Computed values

Calculations on a surface W atom (bonded to 10 W, and to W of the adsorbate; level with the adsorbate-free surface's top heavy atom; one of 2 alike) beside reacted WOCl4 (split into ClOW (on W) and 3 × Cl (on W)) on clean W(110) (coverage 0.88 × 10¹⁴ cm⁻²) with PBEsol ΔSCF on r²SCAN+rVV10 geometries (remark: its lab check passed, but had no case like this; other products may be lower) yield a core-level W 4f7/2 binding energy (from the Fermi level, calibrated to one measured line) of 31.03 eV and a core-level W 4f7/2 binding-energy shift (relative to the substrate's own line) of -0.36 eV.